Computed values

Compound; Symmetry; System; Theory; Remark; Forward hop barrier [eV]
Ru; P63/mmc; jump of one solute Mn atom into a neighboring Ru vacancy, jump distance 2.64 Å, fractional displacement (0.33, 0.67, 0.5); RPBE; not checked against measurements; 1.18
W; Im-3m; jump of one host W atom into a neighboring W vacancy, jump distance 2.74 Å, fractional displacement (0.5, 0.5, 0.5); RPBE; not checked against measurements; 1.80